Compound, Space group, Method, Result
ZnAlSbTe, R3m, DFT-HSE06, computed Eg^dir 2.05 eV; computed Eg^SOC 1.81 eV; computed smallest direct gap including spin–orbit coupling (SOC) 1.81 eV
tetragonal PbCdIn2Cl6, P4mm, DFT-HSE06, computed Eg^dir 4.04 eV; computed Eg^SOC 3.14 eV; computed smallest direct gap including spin–orbit coupling (SOC) 3.49 eV
SrInIrO6, P-31c, DFT-HSE06, computed Eg^dir 0.90 eV
triclinic Cs2Hg3Sn2S8, P-1, DFT-HSE06, computed Eg^dir 2.72 eV; computed Eg^SOC 2.63 eV; computed smallest direct gap including spin–orbit coupling (SOC) 2.73 eV
monoclinic Cs3Rb3Zn2O5, Cm, DFT-r2SCAN, computed Eg^dir 2.16 eV
triclinic HgI2Cl, P1, DFT-HSE06, computed Eg^dir 2.79 eV; computed Eg^SOC 2.44 eV; computed smallest direct gap including spin–orbit coupling (SOC) 2.54 eV
hexagonal Ce3AlVS7, P63, DFT-HSE06, computed Eg^dir 2.53 eV
orthorhombic Ba2BN2F, Pnma, DFT-HSE06, computed Eg^dir 3.69 eV; computed Eg^SOC 3.70 eV
monoclinic GaAlS3, Cc, GW (G0W0 from r2SCAN), computed Eg^dir 3.95 eV; quasi-particle pole strength at the valence band top 0.77; quasiparticle residue at the bottom of the conduction band 0.80; computed Eg^SOC 3.95 eV; computed smallest direct gap including spin–orbit coupling (SOC) 3.95 eV
orthorhombic Rb3NbTe2Se2, Fmm2, DFT-HSE06, computed Eg^dir 2.11 eV; computed Eg^SOC 2.00 eV; computed smallest direct gap including spin–orbit coupling (SOC) 2.00 eV
triclinic C12H9Br2IN2Zn, P-1, DFT-HSE06, computed Eg^dir 2.63 eV; computed Eg^SOC 2.56 eV; computed smallest direct gap including spin–orbit coupling (SOC) 2.56 eV
triclinic C12H15ClN2OS, P-1, DFT-HSE06, computed Eg^dir 4.91 eV; computed Eg^SOC 4.91 eV